First-principles data

Mg3Ir2Cu in Cmmm was studied in DFT-r2SCAN, where its density of states within about 0.2 eV of the Fermi energy equals 0.224 states/eV per atom.
Mg2TiCd in P4/mmm was studied in DFT-r2SCAN (remark: not the ground state), where its c-axis unscreened plasma energy equals 4.366 eV, its directionally averaged resistivity–mean free path product equals 15.03 10⁻¹⁶ Ω m², its resistivity–mean free path product in the basal plane equals 13.70 10⁻¹⁶ Ω m² and its c-axis resistivity scaling figure of merit (ρ_0λ) equals 18.64 10⁻¹⁶ Ω m².
Nb2AlC in R3m was studied in DFT-r2SCAN (remark: without LO-TO splitting), where its top zone-centre optical mode equals 632 cm-1.
Within DFT-r2SCAN, GaAl2As3 in I-4m2 (at 2 GPa) is found to have a frequency of the lowest Γ-point optical mode (negative values denote imaginary frequencies) of 87.88 cm-1, a κ_l,avg (300 K) of 48.27 W/m-K, a lattice thermal conductivity perpendicular to the c axis at 300 K of 52.54 W/m-K and an average lattice thermal conductivity of the isotopically pure crystal at 300 K of 48.87 W/m-K.
La2PtAl3 in R-3m (1 GPa) was studied in HSEsol, where its density of states within about 0.2 eV of the Fermi energy equals 0.426 states/eV per atom.
scheelite-type LuVO4 in I41/a ((110) biaxial strain, ε = -0.5%) was studied in DFT-r2SCAN, where its computed energy band gap equals 2.91 eV. In experiments on unstrained LuVO4 (I41/amd), the band gap is 3.8 eV (single crystal).
Within DFT-r2SCAN, Sr2As2O2Te2Se in C2/m is found to have a crystal density of 5.243 g/cc, a mean nearest-neighbour distance of 2.296 Å, a length of lattice vector a of 13.96 Å, a cell parameter along the b axis of 4.065 Å, a c-axis lattice parameter of 9.467 Å and a conventional unit cell angle β of 125.4 degrees.
Cu3Co in R-3m was studied in PET-OMat-S (machine-learned potential) (remark: without LO-TO splitting), where its top zone-centre optical mode equals 265 cm-1.
InGa2P2Bi in Cm was studied in DFT-PBEsol, where its Voigt–Reuss–Hill shear modulus equals 32.80 GPa, its Young's modulus E in the Hill approximation equals 83.44 GPa, its Poisson's ratio (Voigt–Reuss–Hill average) equals 0.272, its longitudinal wave speed c_L in a polycrystal equals 4.255 km s⁻¹, its polycrystalline shear wave velocity equals 2.382 km s⁻¹ and its Debye temperature (elastic) equals 269.4 K.
Within PET-OMat-S (machine-learned potential), Ta3Mo3Al2C4 in P-3m1 is found to have a K_0 of 207 GPa.
ZrSnSe2Te2 in Pm was studied in rVV10, where its volume equals 30.3 A^3/atom.
PbSnS2 in P4/nmm was studied in PET-OMAD-S (machine-learned potential), where its E_form equals -0.50 eV/atom.